formula & space group & theory & remark & ΔH$_{mix}$ relative to Cd$_2$Cl$_3$Br (P3m1) and Zn$_2$Cl$_3$Br (P3m1) [meV/atom] \\
\hline
Br$_2$Cd$_3$Cl$_6$Zn & P3m1, No. 156 & PET-MAD-S 1.6+D3(BJ) (machine-learned potential) & doubtful: the cell and its end members may not have kept one structure & 11.41 \\